{"formula": "SiH", "sg": "P-3m1", "case": "-2% biaxial strain in the (0001) plane", "xc": "DFT (LDA)", "remark": "without LO-TO splitting", "highest Γ-point phonon frequency [cm-1]": 2120}